{"formula": "YCu₄Ga₈", "sg": "No. 139", "xc": "DFT (r2SCAN)", "plasma frequency [eV]": 5.47, "root mean square (RMS) electron velocity on the Fermi surface [×10⁵ m/s]": 7.92, "ρ_0 × λ [×10⁻¹⁶ Ω m²]": 13.8, "lowest plasma frequency ω_p [eV]": 5.41, "ω_p,max [eV]": 5.59, "ρ_0λ along the best axis [×10⁻¹⁶ Ω m²]": 13.1}
{"formula": "Ga₄SnSe₇", "sg": "No. 7", "xc": "r²SCAN+rVV10 shifted to the HSE06 gap", "computed absorption onset relative to the band gap [eV]": 0.18, "photon energy at which the direct absorption coefficient reaches 10 μm⁻¹ [eV]": 3.30, "direct absorption coefficient at 589 nm [per μm]": 0.00, "ideal solar cell efficiency η (thickness L = 0.5 μm, direct absorption) [%]": 6.8}
{"formula": "Sc6WTe2", "sg": "P-62m", "xc": "DFT (r2SCAN)", "L*": 77, "CIE a*": 7, "yellowness (b*)": 6, "C*_ab": 9}
{"formula": "Y4PtGa12", "sg": "Im-3m", "xc": "DFT (r2SCAN)", "elastic stiffness C11 [GPa]": 168, "elastic stiffness C12 [GPa]": 48.7, "elastic stiffness C44 [GPa]": 63.2}
{"formula": "MgCoIn", "sg": "No. 47", "xc": "DFT (r2SCAN)", "compression modulus [GPa]": 72}
{"formula": "Ti₄AgIn", "sg": "No. 65", "xc": "DFT (r2SCAN)", "average interband dielectric loss factor ε″ over the 800–2500 nm band": 41}
{"formula": "NiRh₄Pt₄", "sg": "No. 139", "xc": "DFT (r2SCAN)", "logarithmic volume derivative of the magnetic moment": 3.21, "incompressibility K [GPa]": 251}
{"formula": "Rh₂SnSb", "sg": "No. 11", "xc": "DFT (r2SCAN)", "free-carrier plasma energy without interband screening [eV]": 3.56, "smallest principal Drude plasma energy ħω_p [eV]": 2.50, "position of the lowest plasmon resonance [eV]": 17.71, "α_s (opaque sample) [%]": 48, "visible transmittance T_vis at a film thickness of 10 nm [%]": 25, "width of the photon-energy range with hyperbolic dispersion [eV]": 0.00}
{"formula": "Na₃Ag₅Br₈", "sg": "No. 166", "xc": "r²SCAN + SOC", "spin splitting of the valence band [meV]": 0.00, "coefficient α of the SOC-induced valence-band spin splitting [eV Å]": 0.00, "conduction band spin-splitting energy [meV]": 0.00, "coefficient α of the linear-in-k spin splitting in the conduction band [eV Å]": 0.00}
{"formula": "TiNi₉Si₂", "sg": "No. 123", "xc": "DFT (r2SCAN)", "EFG V_zz (Ti) [×10²¹ V/m²]": 1.06, "quadrupole asymmetry parameter for titanium": 0.00, "magnitude of e²qQ/h at the Ti site [MHz]": 6.33, "highest nuclear quadrupole resonance frequency of titanium [MHz]": 1.36, "EFG V_zz (Si) [×10²¹ V/m²]": 0.05, "quadrupole asymmetry parameter for silicon": 0.00}
{"formula": "NbFe₄Co", "sg": "No. 216", "xc": "DFT (r2SCAN)", "computed electronic band gap [eV]": 0.00}
{"formula": "CaAuScSe₃", "sg": "No. 11", "xc": "DFT (r2SCAN)", "ratio of bulk to shear moduli (K/G)": 2.35, "longitudinal sound velocity v_L [km s⁻¹]": 3.72, "shear wave velocity [km s⁻¹]": 1.94, "v_m [km s⁻¹]": 2.17, "θ_Debye [K]": 228, "theoretical minimum κ_L [W/m-K]": 0.53}
{"formula": "Ca3PdSi3", "sg": "C2/m", "xc": "DFT (r2SCAN)", "spectral reflectance R(λ) at 450 nm [%]": 45, "spectral reflectance R(λ) at 550 nm [%]": 40, "spectral reflectance R(λ) at 633 nm [%]": 37, "spectral reflectance R(λ) at 650 nm [%]": 36}
{"formula": "Ca2Ag3Al", "sg": "Fmmm", "xc": "DFT (r2SCAN)", "free-carrier plasma energy without interband screening [eV]": 4.71, "smallest principal Drude plasma energy ħω_p [eV]": 4.42, "position of the lowest plasmon resonance [eV]": 1.66, "transparency bandwidth above the plasmon resonance [eV]": 0.00, "plasmonic quality factor −ε_1/ε_2 at 633 nm": 1.1, "α_s (opaque sample) [%]": 26}
{"formula": "CaSn₂Se₃", "sg": "No. 164", "xc": "r²SCAN+rVV10", "computed electronic band gap [eV]": 0.47}
{"formula": "PdAu2Zn", "sg": "I4/mmm", "xc": "DFT (r2SCAN)", "N(E_F) with SOC [per eV per atom]": 0.26}